Calculated properties

formula & theory & interfacial energy σ [J/m²] \\
\hline
gallium antimonide (001)–platinum silicide interface & r2SCAN & 0.47 \\
BaGe on 3C-SiC(001) & r2SCAN & 1.64 \\
Zr2Si on Si(111), with segregated Pd & r2SCAN & 0.40 \\
Hf2Ni on 4H-SiC(000-1) & r2SCAN & 0.58 \\